Simulation summary

Q: What does r²SCAN give for Al3AsBi4In2 (R3m, No. 160)?
A: The theoretical density is 6.214 g/cm³, the mean nearest-neighbour (NN) spacing is 2.703 Å, the lattice constant a is 4.521 Å, the lattice parameter c is 55.32 Å and the mean distance d_avg of the 4 nearest atoms from the Bi site is 2.796 Å.

Q: What does PBEsol+SOC give for Au6InSr2 (Fm-3m, No. 225) (at 2 GPa)?
A: The electronic density of states near the Fermi level (within about 0.2 eV) is 0.277 states/eV per atom.

Q: What does HSE06 give for La2SiO5 (lanthanum oxyorthosilicate) (C2/c, No. 15) (+3% biaxial strain in the (001) plane, other dimensions held)?
A: The effective mass of electrons is 0.64 m₀.

Task: estimate the TM result for Sn2Te3 (R-3m, No. 166) (+1.2% biaxial strain in the (0001) plane).
Answer: calculated VBM–CBM gap 0.00 eV